Compound & Case & Method & Remark & Closest F-Rh approach [Å] & net atomic charge of the F solute from Bader analysis [e] & Expansion normal to the boundary relative to the clean boundary [Å] \\
\hline
F at the Σ7 (321)[-111] symmetric tilt grain boundary in fcc Rh & substituting for Rh, 3.7 solute atoms per nm² & r2SCAN & the solute changed the boundary's structure & 2.10 & -0.68 & -0.03 \\